Computed values

Within r2SCAN+rVV10, a zero-bias MIM junction of FE HfO2(111) (Pca2_1) with Ru(0001) on both sides (6 cation planes thick, hcp Ru strained to fit the film, abrupt single-domain model, polarization counted from cubic fluorite, with 1 O removed for each outermost cation at its top interface, polarized away from the top interface, planes counted from the interface that the polarization points away from) (remark: not checked against measurements) is found to have an out-of-plane polar cation-anion offset in cation plane 2 of 0.19 Å, an out-of-plane polar cation-anion offset in cation plane 3 of 0.19 Å, an out-of-plane polar cation-anion offset in cation plane 4 of 0.19 Å, an out-of-plane polar cation-anion offset in cation plane 5 of 0.19 Å and an out-of-plane polar cation-anion offset in cation plane 6 of 0.24 Å.

a polar Pca2_1 Hf0.5Zr0.5O2(001) slab between the Ti faces of two TiN(111) electrodes shorted together (8 cation planes thick, ordered alloy, rock-salt TiN strained to fit the film, abrupt single-domain model, polarization counted from cubic fluorite, with Sc in place of all the outermost cations and 1/2 O removed for each outermost cation at its top interface, polarized toward the top interface, planes counted from the interface that the polarization points away from) was studied in r2SCAN+rVV10 (remark: not checked against measurements; the film became distorted at an interface), where its out-of-plane polar cation-anion offset in cation plane 2 equals 0.25 Å, its out-of-plane polar cation-anion offset in cation plane 3 equals 0.26 Å, its out-of-plane polar cation-anion offset in cation plane 4 equals 0.26 Å, its out-of-plane polar cation-anion offset in cation plane 5 equals 0.26 Å, its out-of-plane polar cation-anion offset in cation plane 6 equals 0.26 Å and its out-of-plane polar cation-anion offset in cation plane 7 equals 0.25 Å.